Computed values

Q: What does r²SCAN+SOC give for holes in BaZnPb in P63/mmc (remark: The undoped crystal's own electrons and holes change the coefficient by 10 μV/K or more up to 10²⁰ per cm³ at 300 K, up to 10²⁰ at 600 K and up to 10²¹ at 900 K, and the second set's often at heavier doping and lower temperature too. Those values, of which some even have their sign reversed, hang on the overlap, and on giving electrons and holes the same relaxation time. r2SCAN can close a real gap. HSE06 gives these bands no gap)?
A: The highest power factor over relaxation time (300 K) is 1.7 ×10¹⁰ W/(m K² s), the highest power factor over relaxation time (600 K) is 5.3 ×10¹⁰ W/(m K² s) and the highest power factor over relaxation time (900 K) is 7.7 ×10¹⁰ W/(m K² s).

Task: estimate the HSE06+SOC result for electrons in Al2Se2S in Imm2.
Answer: highest power factor over relaxation time (with a coefficient of at least 100 microvolt per K, 300 K) 6.4 ×10¹⁰ W/(m K² s) and highest power factor over relaxation time (with a coefficient of at least 100 microvolt per K, 600 K) 24 ×10¹⁰ W/(m K² s)